DFT results

Crystal  Space group  System  Functional  Remark  Result
kesterite ZnAg<sub>2</sub>GeSe<sub>4</sub>  -  substitutional arsenic impurity at the selenium site (AsSe), 1 in every 16 substituted  AM05  -  total magnetic moment per cell 0.976 μ_B; largest local magnetic moment (spin contribution) 0.391 μ_B
TlInF3  C2/m  (010) surface, 8.7 Å film  r2SCAN+SOC  doubtful: it includes the strain energy of another functional's geometry  specific surface energy 0.3 J/m^2